First-principles data

PET-OMAD-S (machine-learned potential) gives Al$_3$In$_2$P$_4$As (#160) a softest optical mode frequency at q = 0 (negative if unstable) of 39.31 cm^-1.
r2SCAN+rVV10 predicts that AlFeLa$_2$O$_6$ (#87) (remark: not the ground state) has a hole effective mass (harmonic mean over directions) of 1.539 m_e and a maximum site-projected spin moment of 4.034 μ_B.